PBEsol predicts that substitutional Cl on Al sites at the IrAl(110)/O-terminated α-quartz SiO2(0001) coincidence interface (1 solute per 1.27 nm², 10:6 surface unit cell match, twist angle 0°, SiO2 strain 1.4% and -0.6%) (remark: not checked against measurements; an idealized interface, with no sites tried inside the SiO2; the partner has distorted; the solute relaxes over 1 Å off that site) has an energy of the solute at its most stable segregation site minus that on a substitutional site in bulk IrAl of -3.20 eV. r2SCAN predicts that S on the Al site at the coincidence interface between IrAl(110) and Ta-terminated TaN(0001) in the WC structure (1 solute per 1.14 nm², 9:16 surface unit cell match, twist angle 5.9°, TaN strain -0.4% and -4.2%) (remark: not checked against measurements; an idealized interface, with no sites tried inside the TaN) has an energy of the solute at its most stable segregation site minus that on a substitutional site in bulk IrAl of -2.17 eV. r2SCAN predicts that Cl substituting for Al at the Σ5 (310)[001] symmetric tilt grain boundary in CsCl-type IrAl (substituting for Al 1.3 Å from the boundary plane, one solute atom per 0.85 nm²) (remark: not checked against measurements) has a segregation energy relative to a substitutional site in bulk IrAl (negative = favorable segregation) of -1.34 eV.